First-principles data

Compound, Space group, Case, Functional, Remark, ω_max(Γ) [cm-1]
ordered AlAs0.75Sb0.25, "Pmm2, #25", +1% biaxial strain in the (001) plane, PBEsol, without LO-TO splitting, 364
ThTeF2, "Pmmn, #59", -, Hartree-Fock, without LO-TO splitting, 389
C15 TiCo2, Fd-3m, -, WC, without LO-TO splitting, 380
TaW3Mo4, Pmmm, -0.75% biaxial strain in the (100) plane, PBEsol, without LO-TO splitting, 276
LuInSi2O7, "C2, #5", -, r2SCAN, without LO-TO splitting, 1114
ordered Si0.5Sn0.5, "P-6m2, #187", -, PET-OMAD-S (machine-learned potential), without LO-TO splitting, 423
SrCaCdAsSb, "Cmc21, #36", -2% uniaxial strain along [100], MACE-MPA-0 (machine-learned potential), without LO-TO splitting, 199
BaAl2Se4, "Cccm, #66", -, r2SCAN, without LO-TO splitting, 435
Li3NbTe4, "P-43m, #215", -, PBEsol, without LO-TO splitting, 371
ordered In0.5Ga0.5As0.5Sb0.5, "P3m1, #156", -, PBEsol, without LO-TO splitting, 217
InGaNAs, "Pm, #6", -, PBEsol, without LO-TO splitting, 526
PtNiCu2, P4/mmm, -, EAM (force field), without LO-TO splitting, 278